compound	symmetry	case	functional	remark	E_f^eff (300 °C, stoichiometric) [eV]	effective formation energy at 300 °C with 0.2 at.% excess Al [eV]	effective formation energy at 300 °C with 0.2 at.% excess Ru [eV]
Ru2Al3	I4/mmm	interstitial Ru, in an open site, not as a dumbbell, lowest such form found	RPBE + dilute-defect thermodynamics	not checked against measurements; uses lower magnetic states in which it wasn't relaxed	5.72	6.78	4.65